{"compound": "GdMg4Tl3 intermetallic", "space_group": "Amm2", "method": "r²SCAN", "net moment [μB/atom]": 0.00}
{"compound": "TlGaF4 (thallium gallium fluoride)", "space_group": "P4/mbm", "method": "r²SCAN", "density [g/cm³]": 6.59, "energy above competing phases [meV/atom]": 9, "cohesive energy [eV/atom]": 4.03}
{"compound": "Gd2C", "space_group": "R-3m", "method": "r²SCAN", "computed band gap [eV]": 0.00}
{"compound": "CsBiP2O7", "space_group": "Cm", "method": "DD-r2SCANH with spin-orbit coupling", "computed band gap [eV]": 6.67}